DFT-r2SCAN run on tetragonal Ni2CuB2 in P4/mbm, tetragonal finished: bulk modulus = 258 GPa